[PET-OMAD-S (machine-learned potential)] Hf4AlC2Se (space group P-6m2): V/N = 16 Å³ per atom
[HSE06] VTe2 (vanadium telluride) (space group #164) (remark: doubtful: it includes the strain energy of another functional's geometry): ΔEf = -0.5 eV per atom